Compound  Symmetry  Case  Functional  Remark  Result
PtNi  R-3m  no spin  BEEF-vdW  -  density of states within about 0.4 eV of the Fermi energy 1.930 states/eV per atom
Sc4Ru3Pd  Cmmm, orthorhombic  -  GAM  -  density of states within about 0.4 eV of the Fermi energy 0.688 states/eV per atom
In6N2P3Sb  Pm, monoclinic  -  OFR2  -  density of states within about 0.4 eV of the Fermi energy 0.098 states/eV per atom
HfScIr2  P42/mmc, tetragonal  ε_[100] = +1.2%, uniaxial  HSE06 hybrid DFT  doubtful: the cells may differ in a second way, such as a distortion that only some of them made, so their differences needn't come from the stated change  density of states within about 0.4 eV of the Fermi energy 0.417 states/eV per atom
triclinic CuWO4  P-1  +1.2% biaxial strain in the (001) plane  GGA-PBEsol  -  density of states within about 0.4 eV of the Fermi energy 0.390 states/eV per atom; strain-induced change in total energy 1.917 meV per atom; average in-plane normal stress (+ tensile, − compressive) 2.552 GPa
NbW3S5Te3  P3m1, trigonal  biaxial ε_∥ = +3%, (0001) plane  r2SCAN meta-GGA  -  density of states within about 0.4 eV of the Fermi energy 0.244 states/eV per atom
La8Pd2Se2S3O  C2/m, monoclinic  at p = 1.5 GPa  GGA-PBEsol  -  density of states within about 0.4 eV of the Fermi energy 0.578 states/eV per atom
Al2BN2P  P3m1, trigonal  -  HSEsol  -  density of states within about 0.4 eV of the Fermi energy 0.099 states/eV per atom
polydymite (trinickel tetrasulfide)  -  at p = 4 GPa  r2SCAN meta-GGA  -  density of states within about 0.4 eV of the Fermi energy 0.570 states/eV per atom
Ti6PdSn  P3, trigonal  -  r2SCAN+SOC  doubtful: the average over energy may be far from the value at the Fermi level itself, and can even change the other way  density of states within about 0.4 eV of the Fermi energy 1.081 states/eV per atom
WHfS2Te2  P-3m1, trigonal  lattice fixed to that of WMoS2Te2  rev-vdW-DF2  -  density of states within about 0.4 eV of the Fermi energy 0.501 states/eV per atom
Ge3Sc2Se2Te4  R3m, rhombohedral  -  rev-vdW-DF2  -  density of states within about 0.4 eV of the Fermi energy 0.236 states/eV per atom
LaY5As6  C2/m, monoclinic  biaxial ε_∥ = +1%, (010) plane  r2SCAN meta-GGA  -  density of states within about 0.4 eV of the Fermi energy 0.083 states/eV per atom; strain-induced change in total energy 2.538 meV per atom; average in-plane normal stress (+ tensile, − compressive) 1.611 GPa
Ti3NbSiC2  Cmcm, orthorhombic  -  HSE06 hybrid DFT  -  density of states within about 0.4 eV of the Fermi energy 0.287 states/eV per atom
Nb10Mo  C2/m, monoclinic  at p = 8 GPa  r2SCAN meta-GGA  -  density of states within about 0.4 eV of the Fermi energy 1.201 states/eV per atom
Cu3SbSe4  Pc, monoclinic  -  GGA-PBEsol  -  density of states within about 0.4 eV of the Fermi energy 0.514 states/eV per atom; energy difference ΔE with respect to the I-42m ordered configuration 50.27 meV per atom
Cr2TiVN4  Cm, monoclinic  lattice fixed to that of Cr2TiNbN4  r2SCAN meta-GGA  -  density of states within about 0.4 eV of the Fermi energy 0.363 states/eV per atom; spin polarization near the Fermi level 24.85 %; max. atomic spin moment m_s 2.554 Bohr magnetons
Zr6Co4Si3Ge3  Amm2  -  HSE06 hybrid DFT  -  density of states within about 0.4 eV of the Fermi energy 0.542 states/eV per atom
Mn2Co2Al7  C2/m, monoclinic  +2% (001) biaxial strain, out-of-plane dimension fixed  GGA-PBEsol  doubtful: this method may have relaxed the cell to another structure than the given one  density of states within about 0.4 eV of the Fermi energy 0.692 states/eV per atom; spin polarization near the Fermi level -4.61 %; max. atomic spin moment m_s 0.150 Bohr magnetons
ZrMo2SnS8  P2/m, monoclinic  at p = 4 GPa  r2SCAN meta-GGA  -  density of states within about 0.4 eV of the Fermi energy 0.295 states/eV per atom
CoFe2Ni9  P4/mmm, tetragonal  -  r2SCAN meta-GGA  -  density of states within about 0.4 eV of the Fermi energy 0.785 states/eV per atom; spin polarization near the Fermi level -65.18 %; max. atomic spin moment m_s 3.125 Bohr magnetons
Ni5Si  Cmmm, orthorhombic  alternating spin-up and spin-down (100) planes  GGA-PBEsol  -  density of states within about 0.4 eV of the Fermi energy 1.206 states/eV per atom; max. atomic spin moment m_s 0.000 Bohr magnetons; total energy relative to the FM-initialised calculation 0.10 meV per Ni atom
TaW2SnS8  P3m1, trigonal  ε_[11-20] = +3%, uniaxial  DFT-LDA  -  density of states within about 0.4 eV of the Fermi energy 0.224 states/eV per atom
Zr2MnPt9  P4/mmm, tetragonal  -  GGA-PBEsol  -  density of states within about 0.4 eV of the Fermi energy 0.526 states/eV per atom; spin polarization near the Fermi level 21.95 %; Hill-averaged shear modulus G_H 104.7 GPa; Hill-averaged Young's modulus 275.2 GPa; single-crystal elastic constant C11 345.9 GPa; single-crystal elastic constant C12 197.2 GPa